Computed values

Within HSE06@PBE, zirconium rhodium bismuth antimonide (Zr$_2$Rh$_2$BiSb) (space group R3m, No. 160) is found to have a calculated direct gap E$_g$,dir of 1.930 eV. Within r2SCAN meta-GGA, the (11-20) surface of LiNbO2 (space group P63/mmc) (7.2 Å film) is found to have a calculated direct gap E$_g$,dir of 0.546 eV.